Computed values

| Crystal | Case | Theory | Remark | Result |
|---|---|---|---|---|
| aqueous cleavage of the Si-O bond of Si(CH2NH2)(OH)2-OSiH3 (a cluster model of a low-k film or a silane's monolayer) by OH⁻ | explicit solvation by 3 further H2O, 1 mol dm⁻³ etchant, by an associative mechanism | PBE0-D3(BJ)/SMD//B3LYP-D4 | this method missed its lab check | complexation free energy at 25 °C (reactant complex minus separated reactants) -39.7 kJ/mol; ΔG‡(TS1) vs. separated reactants (Si–O formation + H transfer, 25 °C) 24.7 kJ/mol; free energy of the adduct intermediate relative to the isolated reactants at 25 °C -5.8 kJ/mol; G_rel(TS2) at 25 °C (Si–O bond rupture, isolated reactants = 0) 10.8 kJ/mol; relative free energy of the product complex (PC) at 25 °C, with the sum of the isolated reactants set to zero -34.7 kJ/mol |
| reaction of the OH⁻ anion with Si(OH)3–OSiH3 (model compound for SiO2) that cleaves the Si–O linkage in water | 1 further explicit water, etchant at 1 mol/L, associative path | ωB97M-V/SMD//B3LYP-D4 | this method missed its lab check; with so few waters the separated reactants lie too high, so the etchant seems too reactive | complexation free energy at 25 °C (reactant complex minus separated reactants) -30.9 kJ/mol; ΔG‡(TS1) vs. separated reactants (Si–O formation + H transfer, 25 °C) 17.6 kJ/mol; free energy of the adduct intermediate relative to the isolated reactants at 25 °C -24.5 kJ/mol; G_rel(TS2) at 25 °C (Si–O bond rupture, isolated reactants = 0) -0.1 kJ/mol; relative free energy of the product complex (PC) at 25 °C, with the sum of the isolated reactants set to zero -31.7 kJ/mol |
| Si-Si bond cleavage in SiH2(OH)-Si(OH)3 (a cluster model of silicon) by F⁻ in aqueous solution | explicit solvation by 3 further H2O, 1 mol dm⁻³ etchant, by an associative mechanism | r2SCAN-D4/SMD//B3LYP-D4 | this method missed its lab check | complexation free energy at 25 °C (reactant complex minus separated reactants) -6.4 kJ/mol; Gibbs free energy at 25 °C of adduct intermediate Int1 referenced to the infinitely separated reactants 12.9 kJ/mol; G(TS2) − G(separated reactants) for the Si–Si bond-breaking step at 25 °C 75.3 kJ/mol; ΔG(separated reactants → Int2) at 25 °C, with the bond cleaved and a new substituent on the central atom 66.5 kJ/mol; TS3 Gibbs energy vs. free reactants (2 H transfers, 25 °C) 54.5 kJ/mol; relative free energy of the product complex (PC) at 25 °C, with the sum of the isolated reactants set to zero -115.3 kJ/mol |
| hydrolysis of the Si–O bond in the SiO2 cluster model SiF3-OSi(OH)F2 by H2O in aqueous solution | 3 additional explicit water molecules, pure water, associative mechanism | ωB97M-V/C-PCM//B3LYP-D4 | this method missed its lab check | complexation free energy at 25 °C (reactant complex minus separated reactants) 14.6 kJ/mol; Gibbs free energy at 25 °C of adduct intermediate Int1 referenced to the infinitely separated reactants 3.2 kJ/mol; ΔG(separated reactants → TS2) at 25 °C (H transfer) 12.2 kJ/mol; G(INT2, adduct) − G(separated reactants) at 25 °C 7.5 kJ/mol; Gibbs free energy of TS3 (Si-O bond cleavage and H transfer) relative to the separated reactants at 25 °C 24.3 kJ/mol; relative free energy of the product complex (PC) at 25 °C, with the sum of the isolated reactants set to zero 22.9 kJ/mol |
| the aqueous cleavage of the Si-O bond of Si(OH)3-OGa(OH)2(H2O) (a cluster model of a silicate of Ga) by F⁻ | 3 further explicit waters, etchant at 1 mol/L, associative path | ωB97M-V/C-PCM//B3LYP-D4 | this method missed its lab check; includes the metal's uptake of water; the metal may hold too few waters; forms with a further bridge, which can be much lower, were left out | complexation free energy at 25 °C (reactant complex minus separated reactants) -24.8 kJ/mol; relative Gibbs energy of TS1 (Si-F formation, 25 °C, separated reactants taken as zero) 41.3 kJ/mol; free energy of the adduct intermediate relative to the isolated reactants at 25 °C -16.7 kJ/mol; G_rel(TS2) at 25 °C (Si–O bond rupture, isolated reactants = 0) -7.6 kJ/mol; relative free energy of the product complex (PC) at 25 °C, with the sum of the isolated reactants set to zero -28.2 kJ/mol |
| NH2OH-induced W-O bond rupture in the WO2(OH)-OWO2OH cluster model of WO3 in aqueous media with the reagent's O as the donor atom | with 3 extra explicit water molecules and 1 M etchant, route where the new group first attaches to the metal | ωB97M-V/C-PCM//B3LYP-D4 | this method missed its lab check; includes the metal's uptake of water; the metal may hold too few waters; forms with a further bridge, which can be much lower, were left out | complexation free energy at 25 °C (reactant complex minus separated reactants) -61.8 kJ/mol; ΔG‡(TS1) vs. separated reactants (W–O formation + H transfer, 25 °C) -52.2 kJ/mol; ΔG of the first intermediate (bond unbroken, new non-aqua ligand on the metal) vs. separated reactants at 25 °C -94.6 kJ/mol; ΔG(separated reactants → TS2) at 25 °C (H transfer) -18.1 kJ/mol; ΔG(separated reactants → Int2) at 25 °C, with the bond still intact and a new ligand other than water on the metal -56.8 kJ/mol; relative free energy of the product complex (PC) at 25 °C, with the sum of the isolated reactants set to zero 8.5 kJ/mol |
| Si(GeH3)(OH)2-GeH3 + Cl2 reaction in water (Si–Ge bond oxidation, cluster model of SiGe) | 3 additional explicit water molecules, 1 M etchant, single-step oxidation | r2SCAN-D4/SMD//B3LYP-D4 | this method missed its lab check | complexation free energy at 25 °C (reactant complex minus separated reactants) 15.7 kJ/mol; relative free energy of the TS (Si-Ge and Cl-Cl cleavage with Si-Cl and Ge-Cl formation, separated reactants = 0, 25 °C) 41.1 kJ/mol; relative free energy of the product complex (PC) at 25 °C, with the sum of the isolated reactants set to zero -355.2 kJ/mol |
| H3PO4-assisted hydrolysis of the Si–N bond in the silicon nitride cluster model Si(NHSiH3)3-NH2 in aqueous solution | explicit solvation by 3 further H2O, 1 mol dm⁻³ etchant, by an associative mechanism | PBE0-D3(BJ)/SMD//B3LYP-D4 | this method missed its lab check | complexation free energy at 25 °C (reactant complex minus separated reactants) -12.6 kJ/mol; relative Gibbs energy of TS1 (Si-O formation, 25 °C, separated reactants taken as zero) 27.9 kJ/mol; Gibbs free energy at 25 °C of adduct intermediate Int1 referenced to the infinitely separated reactants -20.4 kJ/mol; TS2 free energy vs. free reactants (2 H transfers, 25 °C) -0.4 kJ/mol; G(INT2, adduct) − G(separated reactants) at 25 °C -30.0 kJ/mol; Gibbs free energy of TS3 (Si-O bond formation) relative to the separated reactants at 25 °C 20.0 kJ/mol |
| H3O⁺-promoted hydrolysis of the B-F bond of [B(OH)2F-F]⁻ in water | 1 M etchant, +3 explicit H2O, dissociative route | ωB97M-V/C-PCM//B3LYP-D4 | this method missed its lab check | complexation free energy at 25 °C (reactant complex minus separated reactants) -19.4 kJ/mol; Gibbs energy of the first transition state relative to the separated reactants (B-F breaks and H transfer, 25 °C) 29.3 kJ/mol; Gibbs free energy of the intermediate (bond cleaved, nothing in its place) relative to the separated reactants at 25 °C 5.2 kJ/mol; Gibbs energy at 25 °C of the second transition state, where the boron–oxygen bond forms, referenced to infinitely separated reactants 24.9 kJ/mol; relative free energy of the product complex (PC) at 25 °C, with the sum of the isolated reactants set to zero 5.8 kJ/mol |
| reaction of NH3 with Si(OSiH3)3–OH (model compound for SiO2) that cleaves the Si–O linkage in aqueous solution | explicit solvation by 3 further H2O, 1 mol dm⁻³ etchant, by an associative mechanism | LC-ωPBE-D3(BJ)/SMD//B3LYP-D4 | this method missed its lab check | complexation free energy at 25 °C (reactant complex minus separated reactants) 11.5 kJ/mol; relative Gibbs energy of TS1 (Si-N formation, 25 °C, separated reactants taken as zero) 60.3 kJ/mol; Gibbs free energy at 25 °C of adduct intermediate Int1 referenced to the infinitely separated reactants 45.0 kJ/mol; Gibbs energy at 25 °C of the second transition state, where the silicon–oxygen bond forms, referenced to infinitely separated reactants 82.6 kJ/mol; G(INT2, adduct) − G(separated reactants) at 25 °C 75.8 kJ/mol; TS3 Gibbs energy vs. free reactants (3 H transfers, 25 °C) 96.6 kJ/mol |
| aqueous cleavage of the Si-C bond of Si(OH)3-CH2NH2 (a cluster model of a low-k film, as made or after a plasma) by OH⁻ | explicit solvation by 3 further H2O, 1 mol dm⁻³ etchant, by an associative mechanism | DLPNO-CCSD(T)/CBS//B3LYP-D4 plus ωB97M-V/SMD solvation | this method missed its lab check | complexation free energy at 25 °C (reactant complex minus separated reactants) -10.1 kJ/mol; relative Gibbs energy of TS1 (Si-O formation, 25 °C, separated reactants taken as zero) 71.6 kJ/mol; free energy of the adduct intermediate relative to the isolated reactants at 25 °C 43.7 kJ/mol; Gibbs free energy change ΔG on going from the separated reactants to the second TS (Si–C scission and hydrogen transfer) at 25 °C 92.8 kJ/mol; relative free energy of the product complex (PC) at 25 °C, with the sum of the isolated reactants set to zero -126.0 kJ/mol |
| the aqueous cleavage of the Si-O bond of Si(CH=CH2)(OH)2-OSiH3 (a cluster model of a low-k film or a silane's monolayer) by water (helped by H3PO4) | 3 further explicit waters, etchant at 1 mol/L, associative path | LC-ωPBE-D3(BJ)/SMD//B3LYP-D4 | this method missed its lab check | complexation free energy at 25 °C (reactant complex minus separated reactants) 11.1 kJ/mol; relative Gibbs energy of TS1 (Si-O formation, 25 °C, separated reactants taken as zero) 71.8 kJ/mol; Gibbs free energy at 25 °C of adduct intermediate Int1 referenced to the infinitely separated reactants 63.4 kJ/mol; G(INT2, adduct) − G(separated reactants) at 25 °C 82.1 kJ/mol; Gibbs free energy of TS3 (Si-O bond cleavage and H transfer) relative to the separated reactants at 25 °C 84.6 kJ/mol; relative free energy of the product complex (PC) at 25 °C, with the sum of the isolated reactants set to zero 42.6 kJ/mol |